Simulation summary

BaRhTeO₆ in P312, (11-20) face, 7.8 Å film / HSE06 / net spin moment: 0.11 μB per atom
KAuCdS₂ in P2/c, (010) face, 5.3 Å film / HISS / electron affinity (EA): 2.30 eV
Co3Ni5Ge8 in Pm, Sb substituting for Ge (site 2 of 8), 1 in 16 / r²SCAN-L (remark: doubtful: it includes the strain energy of another functional's geometry) / ΔE_sub: 0.32 eV
HfZrO in P3m1, (11-20) face, 4.8 Å film / HSE06 / theoretical bandgap: 0.00 eV
Ag2CrO2 in P-3m1, (10-10) surface, 10.1 Å film / PBEsol / E_vac − EF: 4.50 eV
orthorhombic BiFeO₃, (100) face, 5.5 Å film / r2SCAN (remark: not the ground state) / electron affinity (EA): 4.30 eV
Al5P3As2 in C2, (100) surface, 8.8 Å film / HISS / theoretical bandgap: 1.22 eV
KCrO₂ in P6₃/mmc, neutral chromium vacancy, 32-atom cell / TM (remark: not the ground state) / theoretical widest DOS gap near the Fermi level EF: 0.422 eV / theoretical gap between the highest occupied and lowest unoccupied levels: 0.000 eV
In₅P₃S₃ in Pmm2 / PBEsol / CBM effective mass: 0.12 m0
Ta₂Ru₃Co₃ in P-4m2, iridium replacing cobalt (next to 4 Co, 4 Ru and 4 Ta), 1 in 12 / r2SCAN / electronic DOS in a window of about ±0.4 eV centered on the Fermi energy: 0.994 states/eV per atom
Ba₃Si₂As₄ in C2/c, (001) face, 9.7 Å film / HSE06 / nearest-neighbor distance averaged over all atoms: 2.647 angstrom / film thickness t from the outermost nuclear positions: 6.793 angstrom / minimum atomic pair distance r_min: 2.278 angstrom
IrSb₂ in P2₁/c, (010) face, 9.8 Å film / PBEsol / E_vac − EF: 4.77 eV
Hf₂SnGeO₈ in Pm, chlorine replacing oxygen (site 5 of 8), 1 in 16 / r2SCAN / unit-cell edge length a: 4.843 angstrom / lattice constant b: 3.157 angstrom / cell parameter along the c axis: 9.678 angstrom / ⟨d⟩ from the doped site to its 3 NNs: 2.488 angstrom / lattice volume change on a per-atom basis: 5.919 %
V₂Nb₃Ta₂C₇ in R3m / HLE17 / electronic DOS in a window of about ±0.4 eV centered on the Fermi energy: 0.498 states/eV per atom
BaMgAsH in P3m1, sulfur replacing arsenic, 1 in 9 / r²SCAN+D3(BJ) / theoretical widest DOS gap near the Fermi level EF: 2.159 eV / theoretical gap between the highest occupied and lowest unoccupied levels: 0.000 eV
Ga8Te3SeS4 in P1 / r²SCAN+D3(BJ) / theoretical widest DOS gap near the Fermi level EF: 1.268 eV / theoretical gap between the highest occupied and lowest unoccupied levels: 1.268 eV
W5Cr in C2/m, (110) surface, 8.9 Å film / LDA (remark: doubtful: it includes the strain energy of another functional's geometry) / surface energy: 4.09 J m-2
AgAuPdSn in P3m1, (11-20) face, 4.6 Å film / r²SCAN+D3(BJ)+SOC (remark: doubtful) / electronic DOS in a window of about ±0.2 eV centered on the Fermi energy: 0.375 states/eV per atom
Cr₄SnS₈ in F-43m, (001) face, 15.0 Å film / LDA / E_vac − EF: 5.22 eV
Mo₃VSe₃Te₅ in P3m1, neutral selenium vacancy (site 1 of 3), 36-atom cell / LDA / electronic DOS in a window of about ±0.4 eV centered on the Fermi energy: 0.213 states/eV per atom / spin polarisation near the Fermi level: 24.72 % / net μ_spin per cell: 4.366 μB / largest on-site spin moment: 1.824 μB
Ta₂NbCN₂ in P3m1, phosphorus replacing nitrogen (next to 6 Ta), 1 in 8 / PBEsol / electronic DOS in a window of about ±0.4 eV centered on the Fermi energy: 0.421 states/eV per atom
SrMn₂F₆ in C2/m, (010) face, 6.1 Å film / r2SCAN (remark: not the ground state) / net spin moment: 1.11 μB per atom
D022 TiAl₃, manganese replacing titanium, 1 in 9 / PBEsol / electronic DOS in a window of about ±0.4 eV centered on the Fermi energy: 0.460 states/eV per atom / spin polarisation near the Fermi level: 3.44 % / largest on-site spin moment: 1.942 μB
Ta₂Nb₄Si₅ in C2/c, zirconium replacing tantalum, 1 in 8 / PET-OMAD-S (machine-learned potential) / ΔE_sub: -0.12 eV